First-principles data

ordered Ga₀.₁₂₅Al₀.₈₇₅N (space group P3m1), under biaxial strain of -1.5% in the (0001) plane
functional: SevenNet-l3i5 (machine-learned potential)
V/N: 10.5 Å³/atom

Ga3P2As (space group P3m1)
functional: r2SCAN+D3(BJ)
V/N: 21.0 Å³/atom